Calculated properties

[HSE12s] monoclinic AgGeSeS₂ (space group C2/m), +1.5% (001) biaxial strain: computed band gap = 0.00 eV
[r²SCAN] monoclinic K₂HSI (space group P2₁/m): computed band gap = 4.11 eV